Crystal	Case	Method	Remark	Final-state relaxation term in BE(O 1s) − BE(substrate O 1s) [eV]
hydroxyl-covered wurtzite-type ZnO(0001) bearing 5.6 bridge-bonded OH groups per square nanometer	surface O atom (bonded to H and 2 Zn; 0.2 Å above the adsorbate-free surface's top heavy atom) beside intact adsorbed SiMe2(NMe2)2, coverage 0.92 per nm²	r²SCAN ΔSCF on r²SCAN+rVV10 geometries	its lab check passed, but had no case like this; the slab has an unscreened polarization field; a bond of the surface opens	0.97